Simulation summary

r2SCAN+rVV10 run on triclinic C1 Cl7 Tc1 [P-1, #2] finished: total magnetic moment per atom = 0.2 μB per atom
r2SCAN+rVV10 run on rhombohedral Ru1 Se6 Sn2 [R-3, #148] finished: total magnetic moment per atom = 0.0 μB per atom
r²SCAN run on rhombohedral Mn1 Mo2 W2 [R-3m, #166] finished: total magnetic moment per atom = 0.0 μB per atom
r2SCAN+U+rVV10 run on orthorhombic F7 Fe1 Zr1 [Immm, #71] finished: total magnetic moment per atom = 0.0 μB per atom
r²SCAN run on tetragonal Fe1 La2 N3 P1 Ti1 [P4/nmm, #129] finished: total magnetic moment per atom = 0.0 μB per atom
r²SCAN run on orthorhombic Be1 Ge1 N2 [Pna21, #33] finished: total magnetic moment per atom = 0.0 μB per atom
GGA-PBEsol run on hexagonal V5Si3 (pentavanadium trisilicide) [P63/mcm, #193] finished: total magnetic moment per atom = 0.0 μB per atom
r2SCAN+rVV10 run on monoclinic C1 Pt3 Te1 [Pc, #7] finished: total magnetic moment per atom = 0.0 μB per atom
r²SCAN run on rhombohedral Au1 Hf2 V1 [R-3m, #166] (remark: the magnetic order is undecided) finished: total magnetic moment per atom = 0.2 μB per atom
r²SCAN run on orthorhombic Ag1 S1 Tl1 [Pnma, #62] finished: total magnetic moment per atom = 0.0 μB per atom
r2SCAN+U run on orthorhombic O3 V1 Zr1 [Pnma, #62] finished: total magnetic moment per atom = 0.0 μB per atom
r²SCAN run on cubic Ga8 Ho3 In1 Ru3 [Pm-3m, #221] (remark: 4f moments left out) finished: total magnetic moment per atom = 0.0 μB per atom
r²SCAN run on triclinic Ge3 Sr1 W5 [P-1, #2] finished: total magnetic moment per atom = 0.0 μB per atom
HSE06 run on orthorhombic C1 Mg1 O4 Pb1 [Pnma, #62] finished: total magnetic moment per atom = 0.0 μB per atom
r²SCAN run on In [R-3m] finished: total magnetic moment per atom = 0.0 μB per atom
r²SCAN run on La3Pd3Ge [Imm2] finished: total magnetic moment per atom = 0.0 μB per atom
r²SCAN run on orthorhombic B3 Ta5 [Cmcm, #63] finished: total magnetic moment per atom = 0.0 μB per atom
r²SCAN run on hexagonal Ga5 Pt3 [P63/mmc, #194] finished: total magnetic moment per atom = 0.0 μB per atom
r²SCAN run on LaCo2C2 [P4/mbm] finished: total magnetic moment per atom = 0.0 μB per atom
r2SCAN+rVV10 run on monoclinic Ga2 Pd1 Te5 Zn1 [P21/m, #11] finished: total magnetic moment per atom = 0.0 μB per atom
r²SCAN run on HgBe4Se5 [Pna21] finished: total magnetic moment per atom = 0.0 μB per atom
r²SCAN run on triclinic F6 Sr1 Te1 [P-1, #2] finished: total magnetic moment per atom = 0.0 μB per atom
r2SCAN+rVV10 run on NbCo2As3 [P-6m2] (remark: the magnetic order is undecided) finished: total magnetic moment per atom = 0.0 μB per atom
r2SCAN+U run on orthorhombic Cu4 O4 V1 [Pban, #50] finished: total magnetic moment per atom = 0.0 μB per atom